DFT (r2SCAN) gives CoBe4Si (F-43m) a magnetic moment of 0.0 μB/atom.
DFT (r2SCAN) gives molybdenum difluoride dioxide (Cmcm) a magnetic moment of 0.0 μB/atom.
r2SCANh gives Na2InRhS4 (R-3m) a magnetic moment of 0.0 μB/atom.
DFT (r2SCAN) gives CsCuSiS4 (I4/mcm) a magnetic moment of 0.0 μB/atom.
DFT (r2SCAN) predicts that CaZrTa2O2N4 (P1) has a magnetic moment of 0.0 μB/atom.
r2SCAN+rVV10 gives Mg4InGa3Sb4Se4 (P3m1) a magnetic moment of 0.0 μB/atom.
DFT (r2SCAN) predicts that TmCoC2 (Amm2) (remark: 4f moments left out) has a magnetic moment of 0.0 μB/atom.
DFT (r2SCAN) predicts that CsBaVSe4 (Pnma) has a magnetic moment of 0.0 μB/atom.
r2SCAN+rVV10 gives beta-brass (CuZn) a magnetic moment of 0.0 μB/atom.
DFT (r2SCAN) predicts that GaAlP2 (P-4m2) has a magnetic moment of 0.0 μB/atom.
DFT (r2SCAN) predicts that Ag2GaBO4 (I-4) has a magnetic moment of 0.0 μB/atom.
DFT (r2SCAN) gives CaRhSn2 (Cmcm) a magnetic moment of 0.0 μB/atom.
DFT (r2SCAN) gives HfIr3H (P4/mmm) a magnetic moment of 0.0 μB/atom.
DFT (r2SCAN) predicts that BPO3 (R3) has a magnetic moment of 0.0 μB/atom.
hybrid DFT (HSE06) gives CaSi2C2 (R-3m) a magnetic moment of 0.0 μB/atom.
DFT (r2SCAN) gives ScZrNb4Cu3 (Fmmm) a magnetic moment of 0.0 μB/atom.
DFT (r2SCAN) gives TlGa4Al3I16 (P1) a magnetic moment of 0.0 μB/atom.
DFT (r2SCAN) predicts that BeH2 (Cmce) has a magnetic moment of 0.0 μB/atom.
DFT (r2SCAN) gives ScZrN2 (P63/mmc) a magnetic moment of 0.0 μB/atom.
HSE06+D3 predicts that RuO2F2 (Cmce) has a magnetic moment of 0.0 μB/atom.
DFT (r2SCAN) gives Cs2NaAs3O9 (P213) a magnetic moment of 0.0 μB/atom.
r2SCAN+rVV10 gives Mg3Si2Te6 (R-3) a magnetic moment of 0.0 μB/atom.
r2SCAN+U gives copper(II) oxide (P42/mmc) a magnetic moment of 0.0 μB/atom.
hybrid DFT (HSE06) gives MgZn2O3 (Cmc21) a magnetic moment of 0.0 μB/atom.
r2SCAN+rVV10 predicts that Hg3TaW2S6 (P-62m) has a magnetic moment of 0.0 μB/atom.
hybrid DFT (HSE06) gives Cs2SnTe3 (P-1) a magnetic moment of 0.0 μB/atom.
r2SCAN+rVV10 predicts that GaPSe2S2 (C2) has a magnetic moment of 0.0 μB/atom.
r2SCAN+rVV10 gives OsPTe (P21/c) a magnetic moment of 0.0 μB/atom.
DFT (r2SCAN) predicts that tungsten(VI) oxide (R-3c) has a magnetic moment of 0.0 μB/atom.
DFT (r2SCAN) predicts that YIn5N6 (P3m1) has a magnetic moment of 0.0 μB/atom.
r2SCAN+rVV10 gives Cs2PdTe2 (Pbam) a magnetic moment of 0.0 μB/atom.
r2SCAN+rVV10 predicts that YHf3S6 (I41/amd) has a magnetic moment of 0.0 μB/atom.